Calculated properties

Formula & Symmetry & Functional & Magnetization M [μ_B/atom] \\
\hline
BePdBr₄ & C2/c, no. 15 & HSE06+D3 & 0.00 \\
Ba₂AuP₂ & C2/m, no. 12 & GGA-PBE & 0.00 \\
ordered Ba₀.₅Sr₀.₅I₂ & P2₁/m, no. 11 & r²SCAN+rVV10 & 0.00 \\
NaOH·4H2O & Imm2 & r²SCAN+rVV10 & 0.00 \\